Simulation summary

r²SCAN run on La_Hf in a stack of (010)-oriented m-HfO2 between (001)-oriented TiN electrodes, z = 2.8 Å from the electrode's outer plane, interface 1, 7 O coordination, 9.4×10¹³ cm⁻² (remark: one site in one model; only its sign was checked against measurements) finished: ΔΦ_B,n (> 0 when the effective work function increases) = 0.24 eV